Calculated properties

With BEEF-vdW, we obtain for a Bi dopant on a Sb site (next to 4 Ga) in Ga5AlAs4Sb2 (space group P3m1, #156) (1 out of 8) (remark: doubtful: it includes the strain energy of another functional's geometry) an energy of substitution of 0.57 eV.